First-principles data

| compound | symmetry | theory | density ρ [g/cc] | average nearest-neighbour interatomic distance [angstrom] | unit-cell parameter a [angstrom] | c [angstrom] | mean Te-site bond distance (CN = 6) [angstrom] |
|---|---|---|---|---|---|---|---|
| PbSnTe2 | R-3m | PBEsol | 7.471 | 3.168 | 4.500 | 22.09 | 3.185 |